DFT results

| Compound | System | Functional | Remark | Vacancy-mediated migration barrier of an adjacent Ta atom into the empty site [eV] |
|---|---|---|---|---|
| amorphous Ta50Si20N30 with one tantalum atom removed | mean over sites | RPBE on r2SCAN geometries | not checked against measurements; a learned potential made the glass; sites were chosen for an easy hop of the host's atom | 1.61 |
| amorphous TaB2 with one tantalum atom removed | mean over sites | PBEsol on r2SCAN geometries | not checked against measurements; a learned potential made the glass; sites were chosen for an easy hop of the host's atom | 1.97 |
| amorphous Ta4N with one tantalum atom removed | mean over sites | DFT-r2SCAN | not checked against measurements; a learned potential made the glass; sites were chosen for an easy hop of the host's atom | 0.78 |
| amorphous Ni50Ta50 with one tantalum atom removed | mean over sites | PBEsol on r2SCAN geometries | not checked against measurements; a learned potential made the glass; only 2 sites gave a value; sites were chosen for an easy hop of the host's atom | 0.14 |
| amorphous Cu50Ta50 with one tantalum atom removed | mean over sites | PBEsol on r2SCAN geometries | not checked against measurements; a learned potential made the glass; only 2 sites gave a value; sites were chosen for an easy hop of the host's atom | 0.38 |